Computed values

crystal & space group & system & theory & remark & E_int of the pair (< 0 for attraction) [eV] \\
\hline
Zr6N7Br & R3 & mid pair & PET-OMAD-S (machine-learned potential) & doubtful: the cells may differ in a second way, such as a distortion that only some of them made, so their differences needn't come from the stated change & -1.563 \\
AlIn8As9 & Cm & mid pair & PBEsol & - & -0.044 \\
Pt3Cu16Au2Zn3 & C2 & two widely spaced dopants & rev-vdW-DF2 & doubtful: it includes the strain energy of another functional's geometry & -0.038 \\
Ta4CrCo7 & P2/m & two widely spaced dopants & HSE06 & doubtful: it includes the strain energy of another functional's geometry & 10.15 \\